First-principles data

- monoclinic HfO₂(1̄11), bare before 10.7 nm⁻² of HBr was added, recoil ejection of H3O from the surface, E_recoil = 6.125 eV applied to H₃O as a whole along the outward surface normal, no covalent bond to the surface, O 1.57 Å below the topmost atom, 1.31 nm² surface cell, 0 K, one trajectory: r2SCAN molecular dynamics kinetic energy of H₃O along the surface normal at t = 6.71 fs 5.86 eV, kinetic energy of H₃O along the surface normal at t = 13.71 fs 5.33 eV, kinetic energy of H₃O along the surface normal at t = 20.67 fs 4.99 eV, kinetic energy of H₃O along the surface normal at t = 27.59 fs 4.75 eV, kinetic energy of H₃O along the surface normal at t = 34.38 fs 4.43 eV, kinetic energy of H₃O along the surface normal at t = 42.41 fs 4.02 eV